According to r2SCAN, DyZnPO(10$\bar{1}$1) (space group R$\bar{3}$m) (outermost layer Zn, subsurface P and O, from the bulk band edges) (remark: 4f levels left out) has a valence band maximum below the vacuum level of 3.89 eV.
According to r²SCAN with HSE06 band edges, an aluminum-for-magnesium substitution in ordered Mg$_{0.25}$Zn$_{0.75}$Se (space group P$\bar{4}$3m) has a charge-state transition level (0/+1) referenced to the VBM of 2.61 eV and a donor ionization energy (0/+1) of 0.03 eV.
At the r²SCAN+rVV10 level, KI$_4$ (space group P1) shows a center-to-center distance between adjacent layers in the bulk of 8.14 Å and a nearest atom-pair distance across the interlayer gap of 4.22 Å.
According to r2SCAN, Cu3SnO4 (space group Cm) has a ΔE$_f$ of -0.82 eV per atom.
At the r2SCAN level, Y on Ca's site next to a vacancy of Ca in CaF2 (space group Fm-3m) (remark: the host may rearrange around Y_Ca–v_Ca(+1); the host may rearrange around v_Ca(0)) shows a pair binding energy for (Y$_{\mathrm{Ca}}$-V$_{\mathrm{Ca}}$) (q = +1) from Y$_{\mathrm{Ca}}$ (q = +1) + V$_{\mathrm{Ca}}$ (q = 0) (energy cost of separating the pair) of 0.37 eV.
According to PBE0, the carbon-zinc pair (C$_{\mathrm{N}}$–Zn$_{\mathrm{Al}}$) in wurtzite aluminum nitride has a pair binding energy for (C$_{\mathrm{N}}$-Zn$_{\mathrm{Al}}$) (q = 0) from C$_{\mathrm{N}}$ (q = 0) + Zn$_{\mathrm{Al}}$ (q = 0) (energy cost of separating the pair) of 1.13 eV, a pair binding energy for (C$_{\mathrm{N}}$-Zn$_{\mathrm{Al}}$) (q = -1) from C$_{\mathrm{N}}$ (q = 0) + Zn$_{\mathrm{Al}}$ (q = -1) (energy cost of separating the pair) of 0.56 eV and a pair binding energy for (C$_{\mathrm{N}}$-Zn$_{\mathrm{Al}}$) (q = -2) from C$_{\mathrm{N}}$ (q = -1) + Zn$_{\mathrm{Al}}$ (q = -1) (energy cost of separating the pair) of -0.70 eV.
According to r²SCAN+rVV10, a neutral germanium-site vacancy in TiGeTe$_6$ (space group C2/m) (in the germanium-rich limit) has a change in net magnetic moment of 0.0 μ_B.
According to r2SCAN, MgNbRu$_2$(001) (space group P4/mmm) (outermost layer Mg, subsurface Ru and, on the other side, outermost layer Ru, subsurface Nb) has an average surface energy of 1.80 J m⁻² and a mean surface stress (f$_{xx}$ + f$_{yy}$)/2 (tension positive) of 1.4 N/m.